Computed values

cleavage of Si(NH$_2$)$_3$-SiH$_3$ at its Si-Si bond by the HF$_2$⁻ anion in water, as a cluster model for silicon-rich nitride, 3 additional explicit water molecules, 1 M etchant, associative mechanism by ωB97M-V/SMD//B3LYP-D4 (remark: this method missed its lab check) → relative free energy ΔG of the bond-cleaved intermediate Int3 bearing a new group on the centre at 25 °C (separated reactants taken as zero) -40.0 kJ/mol, G$_{rel}$ of the 4th TS (H transfer, 25 °C, zero at separated reactants) -11.5 kJ/mol, ΔG(separated reactants → product complex) at 25 °C -133.1 kJ/mol